Formula; Symmetry; System; Method; Remark; Result
Li2CdGeS3Se; Cm; -; HSE; doubtful: two programs disagree under PBEsol; orientationally averaged effective hole mass (harmonic average) 0.678 m0
Cu2MnHfS4; I-42m; -1% biaxial strain in the (010) plane; r²SCAN; -; "orientationally averaged effective hole mass (harmonic average) 1.416 m0; maximum spin magnetic moment on a single atom 4.265 μB; strain energy 1.359 meV/atom; ⟨σ_∥⟩ (tension positive) -1.078 GPa"
C16H15; P-1; -; optB88-vdW; doubtful; orientationally averaged effective hole mass (harmonic average) 2.050 m0
C16Co3CrNO14; P21/m; P = 2 GPa; rVV10; doubtful; orientationally averaged effective hole mass (harmonic average) 6.514 m0
Cs2SiS3; C2/m; +3% uniaxial strain parallel to [100]; r²SCAN; doubtful; orientationally averaged effective hole mass (harmonic average) 2.312 m0
Al2GeSe; I-42d; -; r²SCAN; -; orientationally averaged effective hole mass (harmonic average) 0.531 m0
orthorhombic AlKO2; -; ε_biax = +1.6% in the (001) plane; r2SCAN+rVV10; doubtful; orientationally averaged effective hole mass (harmonic average) 4.583 m0
Sc5In2N7; C2/m; C2/m order with 38% unlike pairs; vdW-DF-cx; -; orientationally averaged effective hole mass (harmonic average) 0.843 m0
SnThTe3; P21/m; -; GGA-PBEsol; -; "orientationally averaged effective hole mass (harmonic average) 0.198 m0; VRH shear modulus G 24.01 GPa; E_VRH 59.67 GPa; Poisson's ratio ν_H in the Hill approximation 0.243; longitudinal sound speed in the polycrystalline material 3.074 km/s"
Pb3STeSe; C2/m; -; LDA; doubtful; orientationally averaged effective hole mass (harmonic average) 0.123 m0
Al4BP5; I-4m2; -; mTASK; -; orientationally averaged effective hole mass (harmonic average) 0.410 m0
AlZnCuSe3; Cm; -; r²SCAN; -; orientationally averaged effective hole mass (harmonic average) 0.337 m0